Task: estimate the hybrid DFT (HSE06) result for the point defect W<sub>Hf</sub> in ferroelectric orthorhombic HfO<sub>2</sub> (net spin 1 μB at charge -5 and 0 μB at charge -6) (remark: one charge is never the lowest (negative U); the same atoms are lower as another defect; an unsure charge correction; such values missed their lab check).
Answer: emission bandwidth at 0 K for hole capture by a center of charge -6 0.41 eV